First-principles data

- BiCuSeO [P4/nmm], (100) slab, 4.0 Å thick layer: MACE-MPA-0 (machine-learned potential) surface energy per unit area 0.29 J/m²